Computed values

Within r2SCAN with HSE06 band edges, a N dopant on an O site (N_O) in yttrium molybdate (P-421m, No. 113) (Wyck. 4e, frac. coords [0.37, 0.87, 0.69]) is found to have an ε(+1/0) − E_v of 0.93 eV, an E_c − ε(+1/0) of 4.09 eV, an ε(0/-1) − E_v of 2.40 eV and an E_c − ε(0/-1) of 2.62 eV.
CuGaGeTe4 (001) (I-4, No. 82) (terminated by 2 Te, with CuGe beneath, from the bulk band edges) was studied in DFT-HSE06, where its CBM depth below vacuum equals 4.46 eV.
Within DD-RSH-CAM, a Cu-on-Bi antisite (Cu_Bi) in emplectite (BiCuS2) (remark: further charges may be stable) is found to have an ε(-1/-2) − E_v of 0.90 eV and an E_c − ε(-1/-2) of 0.58 eV.
In on As's site in wurtzite InAs (P63mc) was studied in r2SCAN+rVV10 with HSE06 band edges, where its ε(+1/0) − E_v equals 0.26 eV and its E_c − ε(+1/0) equals 0.21 eV.
SrIrGe (P4/nmm) was studied in r2SCAN+rVV10, where its mean atomic volume equals 23.9 Å³ per atom.
C14H11KO4 (C2/c, No. 15) was studied in r2SCAN+rVV10, where its calculated monolayer energy gap equals 3.77 eV and its calculated minimum vertical band gap of the free-standing layer equals 4.05 eV.
Within DFT-r2SCAN, a neutral Si vacancy (V_Si) in Y2SiO4(CO3) (P-1, No. 2) (under silicon-rich conditions) is found to have a formation energy of 12.87 eV.
Within DFT-r2SCAN, LiUN2 (103) (I41/amd, No. 141) (Li-terminated, with half a plane of N and N beneath, from the bulk band edges) is found to have a CBM depth below vacuum of 2.22 eV.
Within r2SCAN with HSE06 band edges, a Mg dopant on a Ga site (Mg_Ga) in strontium gallate (P21/c, No. 14) (Wyck. 4e, frac. coords [0.4, 0.63, 0.59]) is found to have an ε(0/-1) − E_v of 1.56 eV and an E_c − ε(0/-1) of 2.97 eV.
Within DFT-r2SCAN, Cu3Au-type Mn3Rh (110) (terminated by half a plane of MnRh, with 2 Mn beneath) is found to have a direction-averaged surface stress (tensile positive) of 1.4 N/m.
The (20-1) surface of Y2GeO5 (C2/c) (ending in O over O) was studied in DFT-r2SCAN, where its out-of-plane displacement of outer oxygen atoms (positive away from the slab centre) equals -0.43 Å.
An O self-interstitial (O_i) in barium aluminum niobate (Fm-3m, No. 225) was studied in r2SCAN with HSE06 band edges, where its ε(+2/+1) − E_v equals 0.28 eV, its E_c − ε(+2/+1) equals 4.21 eV, its ε(+1/0) − E_v equals 0.94 eV, its E_c − ε(+1/0) equals 3.55 eV, its ε(0/-1) − E_v equals 3.53 eV and its E_c − ε(0/-1) equals 0.96 eV.